| Compound | Case | Functional | Remark | Result |
|---|---|---|---|---|
| bare Mo(110) | Ge atom (bonded to 4 Mo of the surface) of reacted GeCl4 (split into Ge (on Mo) and 4 × Cl (on Mo)), coverage 0.89 per nm² | PBEsol ΔSCF on r2SCAN+rVV10 geometries | not checked against measurements; a 3p hole stands in for the 3d one; other products may be lower | core-level Ge 3d5/2 binding-energy shift (relative to Ge bonded to 4 Cl in gaseous GeCl4, after adding the adsorbate-free surface's work function) -6.44 eV |
| amorphous HfO2 with 6.7 OH per nm² | Ge atom (in Cl3Ge; bonded to 3 Cl, and to O of the surface) of reacted GeCl4 (split into Cl3Ge (on O) and Cl (on Hf)), coverage 0.84 per nm² | r2SCAN ΔSCF on r2SCAN+rVV10 geometries | not checked against measurements; one small patch, and a learned potential made the glass; a 3p hole stands in for the 3d one; other products may be lower | core-level Ge 3d5/2 binding-energy shift (relative to Ge bonded to 4 Cl in gaseous GeCl4) -2.12 eV; initial-state part of the Ge 3d5/2 shift (relative to Ge bonded to 4 Cl in gaseous GeCl4) -1.20 eV; final-state (screening) part of the Ge 3d5/2 shift (relative to Ge bonded to 4 Cl in gaseous GeCl4) -0.92 eV |